Sr3Mg2Ag2Bi4 (P-3m1) (-1.2% biaxial strain in the (0001) plane) was studied in PET-OMat-S (machine-learned potential), where its volume equals 31.6 Å³/atom.
Within SOGGA11, RhCu4Ag4 (I4/mmm) is found to have a calculated band gap of 0.00 eV.
Within rSCAN, tetragonal BTa2 (I4/mcm) (+3% (001) biaxial strain) is found to have a density of states within about 0.2 eV of the Fermi level of 0.469 states/eV per atom.
rhombohedral Al3Te2 (R-3m) was studied in r2SCAN meta-GGA, where its density of states within about 0.2 eV of the Fermi level equals 0.288 states/eV per atom, its shear modulus (Hill average) equals 29.43 GPa, its Young's modulus (Hill average) equals 74.15 GPa, its elastic constant C11 equals 84.07 GPa, its elastic constant C12 equals 24.53 GPa and its elastic constant C13 equals 38.71 GPa.
tetragonal As2La2Ni2SiSn (P4mm) was studied in DFT-LDA, where its density of states within about 0.2 eV of the Fermi level equals 0.614 states/eV per atom.
Within r2SCAN meta-GGA, tetragonal Cu3W (P4/mmm) is found to have a calculated band gap of 0.00 eV.
rhombohedral Co2Ni2Pt3 (R3m) was studied in EAM (force field), where its lowest optical phonon at the zone centre (negative if imaginary) equals 38.93 cm⁻¹.
Within DFT (PBEsol), hexagonal IrNi5 (P-62m) (+0.75% (0001) biaxial strain) (remark: doubtful) is found to have a magnetocrystalline anisotropy (positive for an easy axis) of 0.261 meV/atom, a magnetocrystalline anisotropy per volume (positive for an easy axis) of 3.726 MJ/m³ and an orbital moment of the most magnetic element of 0.014 μB.
Within PET-OMat-S (machine-learned potential), tetragonal AlTl8 (I4/mmm) is found to have a bulk modulus of 24 GPa.
PbCd2SnSe4 (C2) was studied in PET-OMAD-S (machine-learned potential), where its shear modulus (Hill average) equals 22.96 GPa, its Young's modulus (Hill average) equals 60.74 GPa, its highest zone-centre vibration of the computed cell equals 154.3 cm⁻¹, its energy relative to the Pmmm order equals -24.87 meV/atom, its Poisson's ratio (Hill average) equals 0.323 and its longitudinal speed of sound in a polycrystal equals 3.473 km/s.
Within MEAM (force field), tetragonal Co7Fe2Mn5 (P4/mmm) is found to have a lowest optical phonon at the zone centre (negative if imaginary) of 57.89 cm⁻¹.
trigonal C5Nb6P (P-31m) was studied in r2SCAN meta-GGA, where its calculated band gap equals 0.00 eV.
IrMoO5 (Amm2) (at 4 GPa) was studied in PBEsol+DMFT, where its largest lasting moment of a d shell in the paramagnet equals 0.048 μB, its largest instantaneous moment of a d shell equals 1.579 μB and its mass enhancement of the quasiparticles equals 1.036.
Within r2SCAN meta-GGA, cubic Au2GdLi (Fm-3m) is found to have a volume of 20.5 Å³/atom.
Within revPBE0, monoclinic Al2Cu2HgS5 (Cm) (ordered, space group Cm, 53% unlike pairs) (remark: doubtful: it includes the strain energy of another functional's geometry) is found to have an energy relative to the Cm order with 68% unlike pairs of 66.19 meV/atom.
tetragonal Cu3TaZr2 (P4/mmm) was studied in r2SCAN meta-GGA (remark: doubtful: the cells may be in different spin or electronic states, so their differences needn't come from the stated change), where its lattice constant a equals 3.183 Å, its lattice constant c equals 9.707 Å and its mean distance from the Ta site to its 8 nearest neighbours equals 2.660 Å.